luzonite AlGa₃As₄
functional: DFT-PBE
energy of mixing from AlAs and GaAs in the F-43m structure: 2.817 meV/atom